Simulation summary

r2SCAN with the coupling to phonons run on orthorhombic Nb3C2H (space group No. 71) finished: γ (r2SCAN) = 4.85 mJ/(mol K²)
r²SCAN run on orthorhombic Be4Ti2O7 (space group No. 36) finished: maximum local magnetic moment = 1.16 μ_B, magnetisation μ_0M = 0.21 T, energy change from FM to the most stable non-FM ordering = 1 meV per magnetic atom
r²SCAN run on hexagonal Re7Ir (space group No. 194) finished: K_0 = 394 GPa
HSE run on YN (space group P63/mmc) finished: net magnetic moment μ = 0.00 μ_B/atom
r²SCAN run on tetragonal CdGa2SiP4 (space group No. 111) finished: ρ = 4.03 g/cc, formation energy with respect to competing phases = 72 meV/atom, atomization energy per atom = 3.46 eV per atom
HSE run on orthorhombic GdNbO3 (space group No. 29) finished: calculated energy gap = 2.21 eV
rev-vdW-DF2 run on Mg3B2O2 (space group R-3m) finished: net magnetic moment μ = 0.00 μ_B/atom
r²SCAN run on hexagonal Mo2Be2C3 (space group No. 194) finished: shear modulus G = 247 GPa, modulus of elasticity = 583 GPa
HSE06 with spin-orbit coupling run on tetragonal PbYBiZrO6 (space group No. 100) finished: HSE06 overall share of conduction-band-edge spins along a single axis = 50 %, valence-band-edge valley splitting calculated with HSE06 = 16 meV, HSE06+SOC band gap indirectness (E_dir − E_g) = 0.12 eV
r2SCAN, for the best-conducting or the mean polarisation run on monoclinic Li2Cu5S5 (space group No. 5) finished: ħω_p of the lowest plasmon (most conductive polarisation or polarisation average) = 2.01 eV
r2SCAN+rVV10 run on Be2SiS4 (space group P-42m) finished: net magnetic moment μ = 0.00 μ_B/atom
r²SCAN run on cubic AlHf5N8 (space group No. 216) finished: ρ = 9.61 g/cc, formation energy with respect to competing phases = 185 meV/atom, atomization energy per atom = 6.88 eV per atom, electronic density of states at the Fermi level N(E_F) = 0.39 per eV per atom